Simulation summary

Crystal, Symmetry, Case, Functional, Remark, Result
"Si(100)-(2×1), with one NH2 and one H on each dimer, and every NH2 on the same side of the row", -, "band of the twist of NH2 bonded to Hf and Si (one mode per cell) at the reacting site after the step N-H* + Hf(NEtMe)4 → N-Hf(NEtMe)3* + HNEtMe, 1.2 nm² cell", r2SCAN+rVV10, the product may have lower forms, harmonic frequency ω 940 cm⁻¹; harmonic wavenumber ν̃ of the deuterated analogue (D instead of H) 692 cm⁻¹
adsorbate-free Co(0001), -, "band of the N-H stretch of NH bonded to C and two Co (one mode per cell) at the reacting site after the step aniline → NHPh* + H* (aniline dissociates at a bond to H), cell area 0.8 nm²", PBEsol, such values missed their lab check in r2SCAN+rVV10; the product may have lower forms, harmonic frequency ω 3251 cm⁻¹
β-Si3N4(0001) with 6.0 OH/nm² and 6.0 NH/nm², -, "band of the antisymmetric C-H stretch of CH3 bonded to N (the higher in wavenumber of 2 such; 3 modes per cell) at the reacting site after the step O-H* + Hf(NMe2)4 → O-Hf(NMe2)3* + HNMe2, cell area 1.5 nm²", r2SCAN+rVV10, such values missed their lab check in r2SCAN+rVV10; the product may have lower forms, intensity-weighted ⟨ν̃_harm⟩ 3090 cm⁻¹; anharmonic wavenumber ν̃_anh (Morse approximation) 2960 cm⁻¹; harmonic wavenumber ν̃ of the deuterated analogue (D instead of H) 2286 cm⁻¹
zinc blende Si0.5Ge0.5, F-43m, "Sb_Si-O_i associate, an ordered alloy, charge -1, Cs symmetry, local vibrational mode: the highest of 8, an asymmetric Si-O-Si stretch", HSE06 at r2SCAN's lattice, -, harmonic frequency calculated in the 64-atom host supercell with one k-point 654 cm⁻¹
3C-SiC, F-43m, "C_Si-P_Si associate, 3C polytype, charge +1, Cs symmetry, local vibrational mode: the highest of 6, mostly of atoms other than the defect's C and P, in a phonon gap", PBEsol at r2SCAN's lattice, "its lab check passed, but had no case like this", harmonic frequency ω 707 cm⁻¹
amorphous SiO2 slab bearing 4.1 OH per square nanometer of surface, -, "band of the O-H stretch of OH bonded to Si (one mode per cell) at the reacting site after the step O-H* + O-HfI3* → (O)2HfI2* + HI (earlier: HfI4 binds at O-H and loses I as HI), cell area 1.5 nm²", rev-vdW-DF2, "such values missed their lab check in r2SCAN+rVV10; one small patch, and a learned potential made the glass; the product may have lower forms", harmonic frequency ω 3653 cm⁻¹
amorphous HfO2 slab bearing 6.7 OH per square nanometer of surface, -, "band of the O-H stretch of weakly hydrogen-bonded OH bonded to two Hf (the higher in wavenumber of 2 such; 2 modes per cell) at the reacting site before the step O-H* + O-HfCl3* → (O)2HfCl2* + HCl (earlier: HfCl4 binds at O-H and loses Cl as HCl), cell area 1.2 nm²", rev-vdW-DF2, "such values missed their lab check in r2SCAN+rVV10; one small patch, and a learned potential made the glass", intensity-weighted ⟨ν̃_harm⟩ 3614 cm⁻¹
bixbyite In2O3, Ia-3, "C_O-Ti_In associate, charge +1, C1 symmetry, local vibrational mode: the 2nd highest of 2", r²SCAN, "its lab check passed, but had no case like this", harmonic frequency ω 685 cm⁻¹; vibrational frequency in the harmonic approximation with the defect's C labelled as ¹³C rather than ¹²C 672 cm⁻¹; harmonic wavenumber after ¹⁶O → ¹⁸O isotopic substitution of one oxygen atom 1.51 Å from the defect's carbon 673 cm⁻¹
wurtzite GaN, -, "P_N-P_N associate, charge +2, Cs symmetry, local vibrational mode: the 2nd highest of 4, in a phonon gap", r²SCAN, "its lab check passed, but had no case like this", harmonic frequency ω 448 cm⁻¹
zinc blende InP, -, "P_In-S_P associate, charge +1, C3v symmetry, local vibrational mode: the 3rd highest of 6 found about its light atoms, 2-fold degenerate, in a phonon gap", HSE06 at r2SCAN's lattice, "its lab check passed, but had no case like this; further local modes may be missing", harmonic frequency calculated in the 64-atom host supercell with one k-point 286 cm⁻¹
adsorbate-free Ru(0001), -, "band of the symmetric C-H stretch of CH3 bonded to Si (one mode per cell) at the reacting site after the step SiHMe3 → SiMe3* + H*, cell area 1.0 nm²", r2SCAN+rVV10, such values missed their lab check in r2SCAN+rVV10; the product may have lower forms, harmonic frequency ω 2995 cm⁻¹; anharmonic wavenumber ν̃_anh (Morse approximation) 2867 cm⁻¹; harmonic wavenumber ν̃ of the deuterated analogue (D instead of H) 2150 cm⁻¹
clean p(2×2)-reconstructed Ge(100) surface with asymmetric dimers, -, "band of the antisymmetric C-H stretch of CH3 bonded to N (the higher in wavenumber of 2 such; 6 modes per cell) at the reacting site after the step Hf(NEtMe)4 → Hf(NEtMe)3* + NEtMe*, cell area 1.3 nm²", r2SCAN+rVV10, the product may have lower forms, intensity-weighted ⟨ν̃_harm⟩ 3054 cm⁻¹; anharmonic wavenumber ν̃_anh (Morse approximation) 2920 cm⁻¹; harmonic wavenumber ν̃ of the deuterated analogue (D instead of H) 2260 cm⁻¹
amorphous InGaZnO4 with 6.9 OH per nm², -, "band of the antisymmetric W-F stretch of F bonded to W (one mode per cell) at the reacting site before the step O-H* + O-WF5* → (O)2WF4* + HF (earlier: WF6 binds at O-H and loses F as HF), 1.2 nm² cell", PBEsol, "such values missed their lab check in r2SCAN+rVV10; one small patch, and a learned potential made the glass", harmonic frequency ω 584 cm⁻¹
adsorbate-free Mo(110), -, "band of the antisymmetric deformation of CH3 bonded to C (8 modes per cell) at the reacting site after the step SiH3(NiPr2) → SiH3* + NiPr2*, cell area 1.1 nm²", r2SCAN+rVV10, such values missed their lab check in r2SCAN+rVV10; the product may have lower forms, intensity-weighted ⟨ν̃_harm⟩ 1478 cm⁻¹; harmonic wavenumber ν̃ of the deuterated analogue (D instead of H) 1066 cm⁻¹
"fluorinated α-Al2O3(1-102), with 8.2 terminal F and 8.2 bridging F per nm²", -, "band of the Al-F stretch of F bonded to Al (the higher in wavenumber of 2 such; one mode per cell), cell area 1.2 nm²", r2SCAN+rVV10, such values missed their lab check in r2SCAN+rVV10, harmonic frequency ω 948 cm⁻¹
adsorbate-free W(110), -, "band of the umbrella of CH3 bonded to Si and W (mixed with the antisymmetric deformation of CH3 bonded to Si and W; 2 modes per cell) at the reacting site after the step SiMe3(NMe2) → SiMe3* + NMe2*, cell area 1.1 nm²", rev-vdW-DF2, such values missed their lab check in r2SCAN+rVV10; the product may have lower forms, intensity-weighted ⟨ν̃_harm⟩ 1302 cm⁻¹
"zinc-blende ZnS(110) with 1 ML of H2S (one per surface Zn), one-third dissociated into SH and H", -, "band of the scissor of SH2 bonded to Zn (3 modes per cell) at the reacting site after the step S-H* + MoO2Cl2 → S-MoO2Cl* + HCl, cell area 1.2 nm²", PBEsol, the product may have lower forms, intensity-weighted ⟨ν̃_harm⟩ 1100 cm⁻¹
monoclinic ZrO2, P21/c, "C_O-N_O associate, charge +2, at a 3-fold site of O, C1 symmetry, local vibrational mode: the only one, mainly a stretch of N-C", HSE06 at r2SCAN's lattice, "its lab check passed, but had no case like this", harmonic frequency ω 1790 cm⁻¹
2H-WSe2, -, "V_Se-H_i associate, 2H polytype, at the measured lattice, charge 0, Cs symmetry, local vibrational mode: the 3rd highest of 3, a bend or wag of H across its bonds to W and W", r²SCAN, -, harmonic frequency ω 427 cm⁻¹
adsorbate-free Rh(111), -, "gain peak (mostly the symmetric C-H stretch of CH3 bonded to Al) in the infrared difference spectrum (after less before, reacting groups only, field normal to the surface, 20 cm-1 line width) of the step AlMe3 → AlMe2* + Me*, cell area 1.0 nm²", r2SCAN+rVV10, such values missed their lab check in r2SCAN+rVV10; the product may have lower forms, harmonic frequency ω 3005 cm⁻¹